[r2SCAN] MgNiSn₂ [No. 63]: unscreened Drude plasma energy = 5.04 eV, minimum unscreened plasma energy over polarizations = 4.62 eV, lowest plasmon energy ħω_pl = 14.19 eV, plasmonic figure of merit −ε′/ε″ at 633 nm = 0.27, α_s (opaque sample) = 35 %, VLT (10 nm film) = 19 %
[r2SCAN] MoFeB₂ [No. 38]: unscreened Drude plasma energy = 4.64 eV, minimum unscreened plasma energy over polarizations = 4.46 eV, lowest plasmon energy ħω_pl = 23.87 eV, α_s (opaque sample) = 42 %, VLT (10 nm film) = 21 %, energy width ΔE of the hyperbolic window = 0.00 eV
[r2SCAN] Y4Pd3Zn [Pmm2]: unscreened Drude plasma energy = 3.30 eV, minimum unscreened plasma energy over polarizations = 2.39 eV, lowest plasmon energy ħω_pl = 11.96 eV, plasmonic figure of merit −ε′/ε″ at 633 nm = 0.29, α_s (opaque sample) = 39 %, VLT (10 nm film) = 34 %
[r2SCAN] Nb14IrPd [Cmmm]: unscreened Drude plasma energy = 5.05 eV, minimum unscreened plasma energy over polarizations = 4.48 eV, lowest plasmon energy ħω_pl = 11.32 eV, plasmonic figure of merit −ε′/ε″ at 633 nm = 0.42, α_s (opaque sample) = 30 %, VLT (10 nm film) = 18 %
[r2SCAN+rVV10] BaSnP [No. 129]: unscreened Drude plasma energy = 3.77 eV, minimum unscreened plasma energy over polarizations = 1.87 eV, lowest plasmon energy ħω_pl = 1.12 eV, width of the transparency window above the plasmon = 0.00 eV, α_s (opaque sample) = 58 %, VLT (10 nm film) = 48 %
[r2SCAN] Ca3Ga2Ge4 [C2/m]: unscreened Drude plasma energy = 1.55 eV, minimum unscreened plasma energy over polarizations = 0.69 eV, lowest plasmon energy ħω_pl = 14.08 eV, α_s (opaque sample) = 50 %, VLT (10 nm film) = 19 %, energy width ΔE of the hyperbolic window = 0.00 eV
[r2SCAN] Nb₅V₂Mo₄ [No. 12]: unscreened Drude plasma energy = 6.39 eV, minimum unscreened plasma energy over polarizations = 5.74 eV, lowest plasmon energy ħω_pl = 11.01 eV, plasmonic figure of merit −ε′/ε″ at 633 nm = 0.14, α_s (opaque sample) = 31 %, VLT (10 nm film) = 15 %
[r2SCAN] CuSn₂S₄ [No. 227]: unscreened Drude plasma energy = 3.21 eV, lowest plasmon energy ħω_pl = 1.02 eV, width of the transparency window above the plasmon = 0.29 eV, α_s (opaque sample) = 68 %, VLT (10 nm film) = 55 %, ⟨ε_2^inter⟩ (800–2500 nm) = 1.4
[r2SCAN] La₃Zn₇Ga₄ [No. 12]: unscreened Drude plasma energy = 3.15 eV, minimum unscreened plasma energy over polarizations = 2.47 eV, lowest plasmon energy ħω_pl = 13.10 eV, plasmonic figure of merit −ε′/ε″ at 633 nm = 0.17, α_s (opaque sample) = 37 %, VLT (10 nm film) = 17 %
[r2SCAN] Mg₄In₃Al [No. 123]: unscreened Drude plasma energy = 9.15 eV, minimum unscreened plasma energy over polarizations = 8.39 eV, lowest plasmon energy ħω_pl = 11.92 eV, plasmonic figure of merit −ε′/ε″ at 633 nm = 0.72, α_s (opaque sample) = 13 %, VLT (10 nm film) = 13 %
[r2SCAN] Hf6WSb2 [P-62m]: unscreened Drude plasma energy = 2.27 eV, minimum unscreened plasma energy over polarizations = 1.77 eV, lowest plasmon energy ħω_pl = 18.33 eV, α_s (opaque sample) = 44 %, VLT (10 nm film) = 22 %, energy width ΔE of the hyperbolic window = 0.00 eV
[r2SCAN] MnSnS₂ [No. 166]: unscreened Drude plasma energy = 4.99 eV, minimum unscreened plasma energy over polarizations = 3.75 eV, lowest plasmon energy ħω_pl = 18.66 eV, plasmonic figure of merit −ε′/ε″ at 633 nm = 0.21, α_s (opaque sample) = 42 %, VLT (10 nm film) = 38 %